Computed values

crystal	space group	system	method	remark	result
Cu3Au-type PtNi3(111) surface	-	6.3 Å film	GGA-PBEsol	-	spin polarisation near the Fermi level -75.31 %; largest spin moment on one atom 0.855 μB
CaPbZrTiO6	Pm, no. 6	-	GGA-PBEsol	-	formation energy -2.9 eV/atom
ZrTiInC	P-6m2, no. 187	vanadium substitutional on titanium, 12.5% V	GGA-PBEsol	-	density of states within about 0.4 eV of the Fermi level 0.373 states/eV per atom
Ba2Sr2HfNbTi2O12	P-4m2, no. 115	-	optB88-vdW	doubtful: it includes the strain energy of another functional's geometry	energy of mixing from BaSrHfTiO6 and BaSrNbTiO6 in the P4/nmm structure 1.280 meV/atom
Al3PAs2	I-4m2, no. 119	-	HSE06@PBE	-	calculated smallest direct gap 2.524 eV
SnO2	-	(100) slab, about 11 Å thick	PBE+D3	-	ionization energy 7.5 eV
α-CsCl	Pm-3m, no. 221	neutral fluorine in an interstitial position, 32-atom cell	PBE+D3(BJ)	-	net spin moment of the cell 1 μB; largest spin moment on one atom 0.359 μB
ordered InTe0.5Se0.5	P3m1, no. 156	nanosheet, 2 layers	PBEsol+D3	-	ionization energy 5.2 eV
SnGeSb4Se4Te4	Cm	-	HSE	doubtful: the gap is so narrow that the bands may be crossed or inverted	calculated band gap 0.1 eV
ReSTe	F-43m, no. 216	-	BLYP	doubtful: the gap is so narrow that the bands may be crossed or inverted	calculated smallest direct gap 0.653 eV
HfTiSe4	-	Cl substituting for Se (next to 2 Hf and 1 Ti) in a sheet, 12.5% Cl	PBE+SOC	doubtful	work function 4.9 eV
WGe2(001) surface	I4/mmm, no. 139	8.2 Å film	WC	-	work function 4.6 eV
ordered SnS1.75Se0.25	R3m, no. 160	antimony substitutional on tin (next to 6 S), 1 in 8	GGA-PBEsol	doubtful: the moment doesn't fit the electron count, so bands are partly filled on this k-mesh	net spin moment of the cell 0.557 μB; largest spin moment on one atom 0.082 μB
Ta2NbWAl12	Pmmm, no. 47	-	r²SCAN	-	density of states within about 0.4 eV of the Fermi level 0.210 states/eV per atom
BaGeF6(11-20) surface	R-3m, no. 166	11.2 Å film	HSE06@PBE	-	electron affinity 3.0 eV
GeSiO4	Cmmm	(010) surface, 6.1 Å film	GGA-PBE	doubtful: it includes the strain energy of another functional's geometry	surface energy 0.7 J/m2